Simulation summary

Within r2SCAN, Pd₂Pt₂Au₃ (C2/m) is found to have an interband ε2 (0.5 eV) of 100, an interband ε2 (0.75 eV) of 101, an interband ε2 (1 eV) of 60, an interband ε2 (1.25 eV) of 40, an interband ε2 (1.5 eV) of 28 and an interband ε2 (2 eV) of 18.
Within r2SCAN, Ti₄Sn₂N (Pbam) is found to have an electrons per atom (filled shells, Ti 3d) of 2.9, a band centre from the Fermi level (filled shells, Ti 3d) of -1.78 eV, an electrons per atom (filled shells, Sn 5s) of 1.4, a band centre from the Fermi level (filled shells, Sn 5s) of -8.02 eV, an electrons per atom (filled shells, Sn 5p) of 3.0 and a band centre from the Fermi level (filled shells, Sn 5p) of -3.11 eV.